DFT results

IrGe4 (P3121, no. 152), substitutional Mo on the Ir site (Mo_Ir), 1 out of 6 by HSE06 (remark: doubtful: it includes the strain energy of another functional's geometry) -> energy of substitution 2.55 eV
Ca2PtAu (Amm2, no. 38), substitutional Pd on the Pt site (Pd_Pt), 1 out of 6 by PBEsol -> energy of substitution 0.34 eV
La3Bi2S (P-3m1, no. 164), substitutional P on the S site (P_S), 1 out of 4 by r2SCAN -> energy of substitution 0.99 eV
RhGe4 (P3121, no. 152), substitutional In on the Ge site (In_Ge) (site 1 of 3), 1 out of 24 by MACE-MPA-0 (machine-learned potential) -> energy of substitution 0.11 eV
Hf2TaNbGe2 (Immm), Sc substituting for Hf, 1 in 10 by r2SCAN -> energy of substitution 0.01 eV
AuSn3Sb2 (I4/mmm, no. 139), substitutional In on the Sn site (In_Sn) (next to 4 Au and 2 Sb), 1 out of 15 by r2SCAN+SOC (remark: doubtful: it includes the strain energy of another functional's geometry) -> energy of substitution -0.21 eV
ZrTiVN3 (P3m1, no. 156), substitutional S on the N site (S_N) (next to 3 Ti and 3 V), 1 out of 12 by PBEsol -> energy of substitution 1.37 eV
ordered HfSSe0.25Te0.75 (P3m1, no. 156), substitutional Br on the S site (Br_S) (site 2 of 4), 1 out of 12 by r2SCAN (remark: doubtful: it includes the strain energy of another functional's geometry) -> energy of substitution 0.44 eV
CuGa2Te4 (P-42m, no. 111), substitutional Bi on the Te site (Bi_Te), 1 out of 16 by PET-OMat-S (machine-learned potential) -> energy of substitution 0.80 eV
HfTa2Nb2C5 (R-3m, no. 166), substitutional Ti on the Ta site (Ti_Ta), 1 out of 8 by r2SCAN -> energy of substitution -0.90 eV
rocksalt indium(III) nitride, substitutional Te on the In site (Te_In), 1 out of 16 by PET-OMAD-S (machine-learned potential) -> energy of substitution 2.11 eV
U2N2Te (I4/mmm, no. 139), substitutional S on the N site (S_N), 1 out of 10 by LDA (remark: doubtful: it includes the strain energy of another functional's geometry) -> energy of substitution 2.64 eV
ordered Cd0.625Zn0.375S0.375Se0.625 (P3m1, no. 156), substitutional Te on the S site (Te_S) (site 1 of 3), 1 out of 9 by r2SCAN -> energy of substitution 0.39 eV
PdAu4In2 (Cmmm, no. 65), substitutional Cd on the In site (Cd_In), 1 out of 8 by PBEsol -> energy of substitution 0.08 eV
Ir3Zn7 (P-1, no. 2), substitutional Hg on the Zn site (Hg_Zn) (site 4 of 4), 1 out of 21 by HSE06 -> energy of substitution 0.84 eV
Ag2SiTe3 (Cm, no. 8), substitutional Hg on the Ag site (Hg_Ag), 1 out of 12 by PET-OMAD-S (machine-learned potential) -> energy of substitution 0.06 eV
vanadium ditelluride (P-3m1, no. 164), substitutional Pt on the vanadium site (Pt_V), 1 out of 9 by rVV10 -> energy of substitution -0.36 eV
WMoSeTe3 (P3m1), Bi substituting for Mo (site 1 of 2), 1 in 6 by rVV10 -> energy of substitution 3.41 eV
Sr3Rh4Bi4 (I-42m, no. 121), substitutional Cu on the Rh site (Cu_Rh), 1 out of 12 by LDA (remark: doubtful: it includes the strain energy of another functional's geometry) -> energy of substitution 0.38 eV
NbTi2SnS8 (C2), In substituting for Ti (site 1 of 2), 1 in 8 by rVV10 -> energy of substitution 2.91 eV
L12 Pt3Ag, substitutional Pd on the Pt site (Pd_Pt), 1 out of 24 by r2SCAN -> energy of substitution -0.09 eV
IrPTe (Pca21), Se substituting for P, 1 in 8 by r2SCAN+D3(BJ) -> energy of substitution 1.25 eV
La5AgSn2 (I4/mmm, no. 139), substitutional Zn on the Ag site (Zn_Ag), 1 out of 4 by PBEsol -> energy of substitution -0.07 eV
ZrFeZn4 (F-43m, no. 216), substitutional Ru on the Fe site (Ru_Fe), 1 out of 4 by PET-OMat-S (machine-learned potential) -> energy of substitution -1.16 eV
Sn4SbAs2 (I-42m, no. 121), substitutional Cd on the Sb site (Cd_Sb), 1 out of 5 by PBEsol -> energy of substitution -0.11 eV
ordered Ge0.75Si0.25 (P21/m, no. 11), substitutional Sb on the Ge site (Sb_Ge) (site 4 of 6), 1 out of 24 by r2SCAN -> energy of substitution 0.95 eV
CaMgGa2 (P4/mmm, no. 123), substitutional Al on the Mg site (Al_Mg), 1 out of 8 by PBEsol+SOC (remark: doubtful) -> energy of substitution 0.28 eV
Pb3Cd3S4Se2 (Cm), Al substituting for Cd (next to 4 S), 1 in 9 by HSE06 (remark: doubtful: it includes the strain energy of another functional's geometry) -> energy of substitution -0.39 eV
ordered In0.5Ga0.5As0.375Sb0.625 (P1, no. 1), substitutional Se on the As site (Se_As) (site 2 of 2), 1 out of 6 by vdW-DF-cx (remark: doubtful: it includes the strain energy of another functional's geometry) -> energy of substitution -0.30 eV
Ba2BiTaO6 (R-3, no. 148), substitutional Pb on the Bi site (Pb_Bi), 1 out of 4 by PBEsol -> energy of substitution 0.98 eV
Si7C (I-42m, no. 121), substitutional B on the C site (B_C), 1 out of 8 by LDA (remark: doubtful: it includes the strain energy of another functional's geometry) -> energy of substitution 0.17 eV
tetragonal tungsten(VI) oxide (P4/nmm, no. 129), substitutional Ga on the W site (Ga_W), 1 out of 8 by LAK (remark: doubtful: it includes the strain energy of another functional's geometry) -> energy of substitution 8.23 eV